First-principles data

Task: estimate the RPBE//rev-vdW-DF2 result for CH2CO* → CH2C* + O* on Mo(321) (remark: not checked against measurements).
Answer: ΔE of reaction with adsorbates at infinite separation -1.51 eV

Q: What does PBEsol on r²SCAN geometries give for one impact of a neutral 75 eV Ar atom on free monolayer of h-BN (incident along the normal, aimed at a point 0.1 Å from the highest B atom, on a line that passes 0.10 Å from B at the top and 1.38 Å from N at the top, slab at 0 K, at the moment of the greatest force on the projectile) (remark: not checked against measurements; one trajectory, not a mean)?
A: The potential energy V (zero for the slab at rest with the projectile far away) is 28.73 eV.

Task: estimate the DFT-r2SCAN result for an In atom (bonded to 6 O; 3.19 Å from the defect) at interstitial H (charge -1; as a hydroxyl; nearest metals Ga at 2.4 Å, In at 2.5 Å, In at 2.8 Å, In at 3.2 Å and Zn at 3.3 Å) in amorphous InGaZnO4 quenched at 3 K/ps (remark: not checked against measurements; a learned potential made the glass; it may ionize in a larger cell; metals trap two of the electrons, and in HSE06 such forms are almost never as stable as charge +1; includes a lasting rearrangement of the glass; without the cell's charged background, about 0.2 eV higher per unit of positive charge; with the core hole its sign may differ).
Answer: In 1s binding energy shift without final-state effects, relative to the In average in the defect-free film 0.33 eV and initial-state indium 1s core-electron binding energy minus that of the same atom without the defect 0.21 eV

Q: What does HSE06-D3//r²SCAN+rVV10 give for acetic acid adsorbed on Si(100)-(2×1), with one NH2 and one H on each dimer, and every NH2 on the same side of the row (coverage 0.85 per nm², reacted: 1 of its O on 1 Si, 1 of its C on 1 Si, inserted into a surface bond, and in the surface 1 Si-Si bond opened) (remark: not checked against measurements; other products may be lower)?
A: The adsorption energy of the reacted state relative to the gas-phase molecule (negative if exothermic) is -0.90 eV.

Task: estimate the r²SCAN+rVV10 result for Y_S in free-standing monolayer 2H-WS2 (remark: not checked against measurements).
Answer: formation energy when neutral (from hcp Y and α-S) 1.92 eV

Task: estimate the DD-r²SCAN result for rhodium substituting for silicon (RhSi) in β-silicon nitride (global-minimum configuration found for each charge state) (remark: not checked against measurements).
Answer: transition level ε(1+/0) measured from the VBM 1.53 eV, pressure dependence of the (+1/0) level above EV, d(ET − EV)/dP 4 meV/GPa and pressure coefficient of EC − ε(+1/0) 11 meV/GPa

Q: What does harmonic transition-state theory on rev-vdW-DF2 give for CH3NHCH* → CH3NHC* + H* on Rh(111) (remark: this method missed its lab check on barriers)?
A: The log10 k_fwd (s⁻¹) at 200 °C is 9.8, the log10 k_fwd (s⁻¹) at 300 °C is 10.6, the log10 k_fwd (s⁻¹) at 400 °C is 11.1 and the log10 of the backward rate constant in site⁻¹ s⁻¹ at 300 °C and unit coverages is 3.9.

Q: What does r²SCAN+rVV10 give for a Cl atom (bonded to Si of the surface) of reacted SiCl4 (split into Cl3Si (on O) and Cl (on Si)) on dehydrated amorphous SiO2 with strained, exposed Si sites and 1.4 free OH/nm² (adsorbate coverage of 0.69 per nm²) (remark: one small patch, and a learned potential made the glass; the surface is metastable, as it has a lower form; other products may be lower)?
A: The adsorbate–surface Cl–Si bond length is 2.03 Å and the z − z(top heavy atom of the adsorbate-free surface) is 0.3 Å.